amorphous In-Ga-Zn oxide (In:Ga:Zn = 1:1:2), In atom (bonded to 6 O; 2.71 Å from the defect) at interstitial H (charge -1; as a hydroxyl; nearest metals Zn at 2.4 Å, In at 2.6 Å, In at 2.7 Å, Ga at 2.9 Å and Zn at 2.9 Å) by LAK on r2SCAN geometries (remark: such values missed their lab check, which had only other elements; a learned potential made the glass; it may ionize in a larger cell; metals trap two of the electrons, and in HSE06 such forms are almost never as stable as charge +1; includes a lasting rearrangement of the glass; the sign means little, as η is near 1) => C_Q(¹¹⁵In) -331 MHz